Computed values

RPBE//rev-vdW-DF2 predicts that the reaction CF2O* → CF2* + O* on Rh(211) (remark: not checked against measurements) has a reaction energy (each species adsorbed separately) of -0.38 eV.

harmonic transition-state theory on RPBE//rev-vdW-DF2 gives the reaction tmeda* → CH3N(CH2)CH2CH2N(CH3)CH3* + H* on Al/Co-terminated CoAl(110) (tmeda: tetramethylethylenediamine) (remark: the reactant is unbound in this method, so this means little) a log10 of the forward rate constant in s⁻¹ (200 °C) of 5.7, a log10 of the forward rate constant in s⁻¹ (300 °C) of 6.9 and a log10 of the forward rate constant in s⁻¹ (400 °C) of 7.8.

rev-vdW-DF2 gives an ordered monolayer of the phosphonic acid C6H7O3P (R-PO(OH)2 → RPO3H* + ½ H2, R = phenyl) on adsorbate-free Ru(0001) surface (packing density 3.97 molecules/nm², 2 per supercell) a mean number of bonds to the surface of 3 per molecule and a mean bond length from the molecule's O to the surface's Ru of 2.23 Å.

r2SCAN+rVV10//rev-vdW-DF2 gives the reaction CH3NH2* → CH3* + NH2* on Si-terminated HfSi(210) (axes b < c < a) (remark: the same calculation in rev-vdW-DF2 missed its lab check) an activation barrier from the adsorbed reactant of 2.28 eV and an energy of the transition state relative to the gas-phase reactant of 0.67 eV.

RPBE//rev-vdW-DF2 gives Nb7P4 [C2/m] (remark: not checked against measurements) a harmonic enthalpy of formation at 298 K (from solid Nb and black phosphorus) of -0.885 eV/atom.

r2SCAN gives cation-codoped polar orthorhombic HfO2 containing Al (6.25% of cation sites) and Ta (6.25% of cation sites) ((001) film, 0% epitaxial strain, one Hf28Al2Ta2O64 SQS supercell) (remark: not checked against measurements) a mean static permittivity (at fixed strain) of 22.8, a static permittivity normal to the film (at fixed strain) of 24.4, a mean optical permittivity of 4.69, a static permittivity along the long axis a (at fixed strain) of 19.1, a static permittivity along b (at fixed strain) of 25.1 and a static permittivity along the polar axis c (at fixed strain) of 24.4.

r2SCAN-D4/SMD//B3LYP-D4 predicts that the aqueous cleavage of the Ge-O bond of GeCl3-OGeH3 (a cluster model of GeO2) by HF (3 further explicit waters, etchant at 1 mol/L, associative path) (remark: this method missed its lab check) has a Gibbs energy of the reactant complex relative to the separated reactants (25 °C) of 34.9 kJ/mol, a Gibbs energy of the first transition state relative to the separated reactants (Ge-F forms and 2 H transfers, 25 °C) of 36.1 kJ/mol, a Gibbs energy of the first intermediate relative to the separated reactants (adduct, 25 °C) of 12.4 kJ/mol, a Gibbs energy of the second transition state relative to the separated reactants (Ge-O forms and H transfer, 25 °C) of 32.5 kJ/mol, a Gibbs energy of the second intermediate relative to the separated reactants (adduct, 25 °C) of 2.5 kJ/mol and a Gibbs energy of the third transition state relative to the separated reactants (Ge-O breaks and H transfer, 25 °C) of 33.6 kJ/mol.

r2SCAN gives ordered Pb-for-Si substitution (1 per 16 Si sites) in Si [Fd-3m] (cell formula Si15Pb, SG F-43m, charge 0, shear plane (111), shear direction [11-2], other σij = 0) a true shear stress (at 21% shear strain) of 6.74 GPa, a true shear stress (at 24.5% shear strain) of 7.12 GPa, a true shear stress (at 28% shear strain) of 7.49 GPa, a true shear stress (at 31.5% shear strain) of 7.62 GPa, a true shear stress (at 35% shear strain) of 7.49 GPa and a true shear stress (at 38.5% shear strain) of 7.36 GPa.